At the r²SCAN with semicore states level, a Ga atom (bonded to 4 O at 1.82 to 1.90 Å) (the higher in coupling of 2 such) in a-GaZnO (Ga:Zn = 1:1) (non-defective cell, melt-quench realization 7) (remark: such values missed their lab check; a learned potential made the glass) shows a C_Q(⁷¹Ga) of 25.1 MHz.

According to r²SCAN, a Ga atom (bonded to 4 O; 2.54 Å from the defect) at interstitial H (charge -1; as a hydroxyl; nearest metals Ga at 2.3 Å, Zn at 2.4 Å, Ga at 2.5 Å, Ga at 2.5 Å and Zn at 2.7 Å) in a-GaZnO (Ga:Zn = 2:1) (remark: such values missed their lab check; a learned potential made the glass; metals trap two of the electrons; includes a lasting rearrangement of the glass) has a C_Q(⁷¹Ga) of 13.1 MHz and a η (EFG) of 0.67.